When Fe on Al's site at the intrinsic stacking fault on (111) in AlSb (F-43m) (charge 0) is calculated with HSE06 on r2SCAN geometries (remark: not checked against measurements), the segregation energy at the site closest to the fault plane (negative = bound) is -0.015 eV and the E_seg at the most stable site near the fault, negative for binding is -0.016 eV.

When interstitial N in the subsurface of Si-terminated TaSi₂(101̄2) (1.0 N atoms/nm², most stable site up to 2.15 Å deep) is calculated with rev-vdW-DF2 (remark: this method missed its lab check on pure metals), the reaction energy ΔE for NH₃(g) → absorbed N + 3/2 H₂(g) (ΔE < 0 exothermic) is 1.12 eV and the E − E(N on surface) is 1.68 eV.